Computed values

crystal  symmetry  theory  remark  magnetic moment [μB/atom]
Ag₃₂RhSn₇Se₃₂ (silver rhodium tin selenide)  Cm, No. 8  r2SCAN+rVV10  the magnetic order is undecided  0.00
α-Zn₂V₂O₇  C2/c, No. 15  r²SCAN  -  0.00
RbAg3Te2  C2/m  r2SCAN+rVV10  -  0.00
Gd₁₂Nb₃SbO₂₈  C2/m, No. 12  r²SCAN  the magnetic order is undecided  0.64